AgIn<sub>5</sub>Ga<sub>4</sub> (No. 123) | r²SCAN | computed band gap 0.0 eV